Computed values

When RbK4Pu3O12 (Im-3m) is calculated with r²SCAN, the distance between the nearest plutonium and oxygen atoms is 1.82 Å, the distance between the nearest rubidium and oxygen atoms is 2.55 Å and the distance between the nearest potassium and oxygen atoms is 3.09 Å.
When Na3LiPb3O8 (R-3m) is calculated with r²SCAN, the distance between the nearest lead and oxygen atoms is 2.17 Å, the distance between the nearest lithium and oxygen atoms is 2.20 Å and the distance between the nearest sodium and oxygen atoms is 2.38 Å.
We ran r²SCAN on NiIrSn2 (Pmma) and found that its distance between the nearest nickel and tin atoms is 2.59 Å and its distance between the nearest iridium and tin atoms is 2.69 Å.
We ran r2SCAN+rVV10 on RbGa2Br8 (C2/m) and found that its distance between the nearest gallium and bromine atoms is 2.31 Å and its distance between the nearest rubidium and bromine atoms is 3.51 Å.
When Sc3Ni2Cu (P4/mmm) is calculated with r²SCAN, the distance between the nearest scandium and nickel atoms is 2.73 Å and the distance between the nearest scandium and copper atoms is 2.80 Å.
When gadolinium orthoferrite (GdFeO3) is calculated with r2SCAN+U, the distance between the nearest iron and oxygen atoms is 2.01 Å and the distance between the nearest gadolinium and oxygen atoms is 2.28 Å.
When CuIn5Se8 (P-42m) is calculated with r2SCAN+rVV10, the distance between the nearest copper and selenium atoms is 2.43 Å and the distance between the nearest indium and selenium atoms is 2.56 Å.
We ran r²SCAN on SrRh(PO4)2 (C2/m) and found that its distance between the nearest phosphorus and oxygen atoms is 1.51 Å, its distance between the nearest rhodium and oxygen atoms is 1.92 Å and its distance between the nearest strontium and oxygen atoms is 2.58 Å.
We ran r²SCAN on Ca2RhSn2 (C2/m) and found that its distance between the nearest rhodium and tin atoms is 2.62 Å, its distance between the nearest calcium and rhodium atoms is 3.17 Å and its distance between the nearest calcium and tin atoms is 3.22 Å.
When ordered LaCuSn0.5Si0.5 (P-6m2) is calculated with r²SCAN, the distance between the nearest copper and silicon atoms is 2.54 Å, the distance between the nearest copper and tin atoms is 2.54 Å and the distance between the nearest lanthanum and copper atoms is 3.23 Å.
When Y6AgTe5 (C2/m) is calculated with r2SCAN+rVV10, the distance between the nearest silver and yttrium atoms is 2.88 Å and the distance between the nearest yttrium and tellurium atoms is 3.07 Å.
We ran r²SCAN on ScRh4In3 (I4/mmm) and found that its distance between the nearest rhodium and indium atoms is 2.76 Å and its distance between the nearest scandium and rhodium atoms is 2.78 Å.
When (H3O)2HfF6 (P-3m1) is calculated with r2SCAN+rVV10, the distance between the nearest oxygen and hydrogen atoms is 1.02 Å, the distance between the nearest hydrogen and fluorine atoms is 1.45 Å and the distance between the nearest hafnium and fluorine atoms is 2.00 Å.
We ran r2SCAN+rVV10 on Li2BeI4 (I-42m) and found that its distance between the nearest beryllium and iodine atoms is 2.43 Å and its distance between the nearest lithium and iodine atoms is 2.74 Å.
We ran r²SCAN on MnPt3 (P63/mmc) and found that its distance between the nearest manganese and platinum atoms is 2.76 Å and its Pt–Pt nearest-neighbor distance is 2.76 Å.
We ran r2SCAN+rVV10 on Cs2LiNbSe4 (Fddd) and found that its distance between the nearest niobium and selenium atoms is 2.40 Å, its distance between the nearest lithium and selenium atoms is 2.56 Å and its distance between the nearest cesium and selenium atoms is 3.70 Å.
We ran r²SCAN on Y5MgAu4 (P4/mmm) and found that its distance between the nearest yttrium and gold atoms is 3.03 Å and its distance between the nearest yttrium and magnesium atoms is 3.32 Å.
When Na3Mg2SbSe6 (C2/m) is calculated with r²SCAN, the distance between the nearest antimony and selenium atoms is 2.67 Å, the distance between the nearest magnesium and selenium atoms is 2.75 Å and the distance between the nearest sodium and selenium atoms is 2.96 Å.
We ran r²SCAN on NaPd3Ge2 (Imma) and found that its distance between the nearest palladium and germanium atoms is 2.47 Å and its distance between the nearest sodium and palladium atoms is 3.15 Å.
When FeIr2Pd (R3m) is calculated with r²SCAN, the distance between the nearest iron and iridium atoms is 2.58 Å and the Pd–Pd nearest-neighbor distance is 2.72 Å.
When CsAcCoO4 (P21/m) is calculated with r2SCAN+U, the distance between the nearest cobalt and oxygen atoms is 1.78 Å, the distance between the nearest actinium and oxygen atoms is 2.51 Å and the distance between the nearest cesium and oxygen atoms is 3.15 Å.
When C11H11BrO2S (Cc) is calculated with r2SCAN+rVV10, the distance between the nearest carbon and hydrogen atoms is 1.08 Å, the C–C nearest-neighbor distance is 1.37 Å, the distance between the nearest carbon and oxygen atoms is 1.37 Å, the distance between the nearest oxygen and sulfur atoms is 1.51 Å and the distance between the nearest carbon and bromine atoms is 1.91 Å.
When Y2TiTe4 (C2/m) is calculated with r2SCAN+rVV10, the distance between the nearest titanium and tellurium atoms is 2.87 Å and the distance between the nearest yttrium and tellurium atoms is 3.03 Å.
We ran r²SCAN on Mg2Ag3Ga3 (Pmmm) and found that its Ga–Ga nearest-neighbor distance is 2.87 Å, its distance between the nearest magnesium and silver atoms is 2.88 Å and its distance between the nearest silver and gallium atoms is 2.90 Å.
We ran r²SCAN on Ca5Sn2N6 (C2/m) and found that its distance between the nearest tin and nitrogen atoms is 2.04 Å and its distance between the nearest calcium and nitrogen atoms is 2.28 Å.
We ran r²SCAN on SrGeV2O8 (P-3) and found that its distance between the nearest vanadium and oxygen atoms is 1.64 Å, its distance between the nearest germanium and oxygen atoms is 1.87 Å and its distance between the nearest strontium and oxygen atoms is 2.69 Å.
We ran r2SCAN+rVV10 on C8H4Br6 (P21/c) and found that its distance between the nearest carbon and hydrogen atoms is 1.08 Å, its C–C nearest-neighbor distance is 1.38 Å and its distance between the nearest carbon and bromine atoms is 1.95 Å.
We ran r²SCAN on CaLa2Zn2 (P4/mbm) and found that its Zn–Zn nearest-neighbor distance is 3.19 Å, its distance between the nearest lanthanum and zinc atoms is 3.21 Å and its distance between the nearest calcium and zinc atoms is 3.43 Å.
When K6MnF8 (Fm-3m) is calculated with r2SCAN+U, the distance between the nearest manganese and fluorine atoms is 2.15 Å and the distance between the nearest potassium and fluorine atoms is 2.62 Å.
When GeSb3Se6 (R3) is calculated with r2SCAN+rVV10, the distance between the nearest germanium and selenium atoms is 2.47 Å and the distance between the nearest antimony and selenium atoms is 2.60 Å.
When SrCaPbCl6 (P42nm) is calculated with r2SCAN+rVV10, the distance between the nearest calcium and chlorine atoms is 2.73 Å, the distance between the nearest strontium and chlorine atoms is 2.86 Å and the distance between the nearest lead and chlorine atoms is 2.87 Å.
When Nb2MoO6 (P2/c) is calculated with r2SCAN+U, the distance between the nearest niobium and oxygen atoms is 1.94 Å and the distance between the nearest molybdenum and oxygen atoms is 2.11 Å.